DFT results

HISS gives rhombohedral Ti2GaC in R-3m a density of states within about 0.4 eV of the Fermi energy of 0.249 states/eV per atom.